{"formula": "CrRh3O6", "sg": "R3", "xc": "r2SCAN+U", "ρ [g/cm³]": 7.31, "energy relative to the most stable decomposition products [meV per atom]": 17}